First-principles data

Within r²SCAN, the (100) surface of Y<sub>3</sub>Pt [Pnma, no. 62] (film 3.5 angstroms in thickness) is found to have a WF of 2.64 eV. Within AM05, the (110) surface of CaZnP [C2/m, no. 12] (film 11.2 angstroms in thickness) is found to have a WF of 3.13 eV. A (001)-oriented film of Sc<sub>3</sub>BiTe<sub>2</sub> (~12 Å thick, indexed on the ordered crystal's axes) was studied in HSE06, where its WF equals 3.16 eV. Within r²SCAN, the (100) surface of BaZnGe<sub>3</sub> [I4mm, no. 107] (film 4.7 angstroms in thickness) is found to have a WF of 3.73 eV. Within PBEsol, the (001) surface of Hf2Ti2N3 [C2/m] (15.2 Å film) is found to have a WF of 3.52 eV. The (001) surface of Ta<sub>2</sub>NiSi<sub>2</sub> [C2/m, no. 12] (film 8.0 angstroms in thickness) was studied in HSE06, where its WF equals 4.07 eV. Within TASK, the (010) surface of PtPdTe2Se2 [P21/c] (16.3 Å film) is found to have a WF of 4.84 eV. Within SG4, the (100) surface of Ti<sub>5</sub>Pd [Cmmm, no. 65] (film 6.6 angstroms in thickness) is found to have a WF of 4.16 eV. The (10-11) surface of Y4Rh2Au [R-3m] (12.4 Å film) was studied in HSE06, where its WF equals 2.91 eV. Within PBEsol, the (010) surface of TiRu<sub>3</sub>P<sub>2</sub> [Pmc2<sub>1</sub>, no. 26] (film 13.6 angstroms in thickness) is found to have a WF of 4.01 eV. The (100) surface of NpPd2Ge2 [I4/mmm] (8.2 Å film) was studied in r²SCAN, where its WF equals 4.09 eV. Within LDA, the (100) surface of ZrNi<sub>5</sub>B<sub>2</sub> [Immm, no. 71] (film 8.4 angstroms in thickness) is found to have a WF of 4.46 eV. Within HSE06, the (110) surface of Nb<sub>5</sub>Ru [P4/mmm, no. 123] (film 9.1 angstroms in thickness) is found to have a WF of 4.48 eV. The (100) surface of ScPd2Cu [I4/mmm] (4.0 Å film) was studied in HSE06, where its WF equals 3.92 eV. Within mBEEF, the (100) surface of D022 WNi<sub>3</sub> (film 3.5 angstroms in thickness) is found to have a WF of 5.05 eV. A (10-10) film of CaPtAl (about 12 Å thick (on the ordered crystal's own axes)) was studied in N12, where its WF equals 2.32 eV.